Simulation summary

| Compound | Space group | Case | Functional | Remark | Result |
|---|---|---|---|---|---|
| rhombohedral perovskite LaAlO3 | - | H interstitial defect, net spin 1 μB at charge 0 and 0 μB at charge -1 | DD-r2SCAN + one-dimensional multiphonon theory with HSE06 coupling | one charge is never the lowest (negative U); one vibration describes it poorly; from an extrapolated curve; such values missed their lab check badly, and real capture can be far faster | direct multiphonon capture cross-section at 300 K (electron capture at charge 0) 1.1e-14 cm² |
| Si2ON2 | Cmc21 | vanadium (V, which isn't a vacancy) on Si's site, with the pure elements as reservoirs | HSE06 | a hybrid suits this metal reservoir poorly; not checked against measurements | most stable charge with Fermi level in mid gap -1 e |
| oxidative addition IrCl3(g) + SiH2Cl2(g) → Ir(SiH2Cl)Cl4(g) | - | - | PW6B95-D3(BJ)//ωB97X-D3(BJ) | the same calculation in ωB97M-V missed its lab check on transition metals' reaction enthalpies; a species has a lower, rearranged form; strong spin-orbit coupling is left out; an atom bridges the metal and another atom in the product | reaction enthalpy at 298 K -26.6 kJ/mol |
| hydroxylated α-cristobalite SiO2(101) with 4.9 single silanols per nm² | - | reaction O-Y(MeCp)2* + O3 → O-Y(MeCp)(MeCpO3)* (oxidant's insertion; following O-H* + Y(MeCp)3 → O-Y(MeCp)2* + MeCpH; the grafted Y is bonded to one O and one OH of the surface), 1.63 nm² cell | RPBE//r2SCAN+rVV10 | not checked against measurements | reaction energy (from the separated reactants to the product) -0.37 eV |
| Ag | #225 | unsupported (111) film with a thickness of 0.71 nm, made, 3 atomic layers, with 6.9 N atoms/nm² adsorbed in an ordered layer on the top face | RPBE on rescaled r2SCAN geometries | - | largest atomic magnetic moment 0.00 μB |
| amorphous Ga-Zn-O with Ga:Zn = 1:5 | - | Zn atom (bonded to 4 O; 3.43 Å from the defect) at an O vacancy holding one H (charge +1; as H on metal; the missing O was bonded to 4 Zn; nearest metals Zn at 1.8 Å, Zn at 1.9 Å, Zn at 2.6 Å, Zn at 2.7 Å and Zn at 3.1 Å) | HSE06 on r2SCAN geometries | such values missed their lab check; a learned potential made the glass | quadrupole coupling C_Q of ⁶⁷Zn -13.1 MHz |
| unsupported (101) slab of rutile GeO2 (space group P42/mnm) containing 6 cation layers | - | in-plane lattice relaxed, with areas as cut, bare | r2SCAN+rVV10 | not checked against measurements; the k-mesh can miss a band edge | electron affinity (from the bulk band edge, mean of both faces) 5.52 eV |
| reaction Cu(hfac)(cod)* → Cu(hfac)* + cod* on Al-terminated θ-CuAl2(001) precovered with 15.9 Al per nm² | - | 1.83 nm² cell, cod: 1,5-cyclooctadiene, hfac: hexafluoroacetylacetonate | optB88-vdW//rev-vdW-DF2 | the same calculation in rev-vdW-DF2 missed its lab check on clean surfaces' barriers; the saddle has no imaginary mode on a rigid slab; the surface itself rearranges | energy of the transition state relative to the gas-phase reactant -2.70 eV |
| zincblende BP | #216 | Cl interstitial defect, charge +1 | PBEsol | from a small supercell, whose images affect the defect strongly | distance from Cl to B (the nearest B) 1.75 Å; stretching force constant between Cl and B (the nearest B) 17.4 eV/Å²; distance from Cl to P (the nearest P) 1.95 Å; stretching force constant between Cl and P (the nearest P) 19.7 eV/Å²; distance from Cl to B (the 2nd nearest B) 2.32 Å; stretching force constant between Cl and B (the 2nd nearest B) 4.3 eV/Å² |
| layered hexagonal (held flat) GaN with Zn on 8.33% of the cation sites and Si on 8.33% of the cation sites | - | clamped to the wurtzite phase's (0001) plane at +2% biaxial strain, one quasi-random Ga40Zn4Si4N48 cell | r2SCAN+rVV10 | - | volume per cation site 21.69 Å³; c/a ratio 1.493; mean in-plane stress (positive if tensile) -8.2 GPa |
| SiHCl3 + bare wurtzite ZnO(10-10) system | - | coverage 0.75 per nm², intact | r2SCAN+rVV10 | at best metastable, as a reacted form is lower in r2SCAN+rVV10 | net Bader charge on the adsorbate 0.26 e; vacuum level shift on adsorption 0.35 eV |
| Ru(acac)2(CO)2 adsorbed on Al-terminated RuAl(100) | - | acac: acetylacetonate | detailed balance with unit sticking on RPBE//rev-vdW-DF2 | the same calculation in rev-vdW-DF2 missed its lab check on binding energies | log10 of the desorption rate constant in s⁻¹ (200 °C) -3.0; log10 of the desorption rate constant in s⁻¹ (300 °C) 1.1; log10 of the desorption rate constant in s⁻¹ (400 °C) 4.0 |